First-principles data

Compound, Space group, System, Method, Result
Sn2Si3C4Ge, R3m, at 3 GPa, DFT-HSE06, density of states within about 0.2 eV of the Fermi level 0.084 states/eV per atom
W2IrRu, I4/mmm, -, AM05, density of states within about 0.2 eV of the Fermi level 0.769 states/eV per atom; mean Fermi velocity 5.965 10⁵ m/s